- LiCrH₂ (space group No. 123): r²SCAN magnetic moment 0.00 μB per atom
- CuFeF₆ (space group No. 163): r2SCAN+U magnetic moment 0.38 μB per atom
- Zr4FeNi (space group I422): GGA-PBE magnetic moment 0.00 μB per atom
- Be₃Sb₂ (space group No. 206): r²SCAN magnetic moment 0.00 μB per atom
- LaNi2Si2 (space group I4/mmm): GGA-PBE magnetic moment 0.00 μB per atom
- S₂O₃F₄ (space group No. 1): r2SCAN+D4 magnetic moment 0.00 μB per atom
- Mg₅CdBi₄ (space group No. 115): r²SCAN magnetic moment 0.00 μB per atom
- Y₂MgSn₂ (space group No. 127): r²SCAN magnetic moment 0.00 μB per atom
- Hg2CdZnTe4 (space group I-42m): r2SCAN+rVV10 magnetic moment 0.00 μB per atom
- Cs₂PtN₂ (space group No. 71): r2SCAN+rVV10 magnetic moment 0.00 μB per atom
- LiCoAlH₅ (space group No. 129): r²SCAN magnetic moment 0.00 μB per atom
- Ca₂ZnN₂ (space group No. 139): GGA-PBE magnetic moment 0.00 μB per atom
- DySe (space group No. 225): GGA-PBE (remark: 4f moments left out) magnetic moment 0.00 μB per atom
- CoP₂O₆ (space group No. 98): GGA-PBE magnetic moment 0.00 μB per atom
- Sr₂CuSbO₆ (space group No. 87): r²SCAN magnetic moment 0.00 μB per atom
- KSrBi (space group No. 129): r²SCAN magnetic moment 0.00 μB per atom
- TiVMo2O6 (space group R3): r²SCAN magnetic moment 0.00 μB per atom
- Ce₂Mn₂Cu₆Al₉ (space group No. 166): r²SCAN magnetic moment 0.00 μB per atom
- CsFeO₂ (space group No. 122): r2SCAN+rVV10 magnetic moment 0.00 μB per atom
- AgSrSF (space group No. 129): r²SCAN magnetic moment 0.00 μB per atom
- CuVO3 (space group R32): GGA-PBE magnetic moment 0.00 μB per atom
- CoRhF₆ (space group No. 2): r2SCAN+U magnetic moment 0.50 μB per atom
- MnRhPdSb (space group No. 216): r²SCAN magnetic moment 1.09 μB per atom
- Cs2CdIBr3 (space group Cc): r²SCAN magnetic moment 0.00 μB per atom